compound	case	method	remark	energy per atom relative to the bulk metal [eV]	average binding energy per atom of the supported cluster, free-atom reference (positive = bound) [eV]
Mo_3/m-ZrO2(-111) (clean surface)	most stable structure located, not reacted with the substrate	r2SCAN+rVV10	this method missed its lab check; a much lower form may have been missed; the flat form isn't level	2.88	3.11
2-atom Al nanocluster on a single-layer 1T-SnS2 nanosheet	most stable structure located, not reacted with the substrate	PBEsol	the same calculation in r2SCAN+rVV10 missed its lab check; rests on an intact structure that is metastable against reacting with the surface	0.93	2.88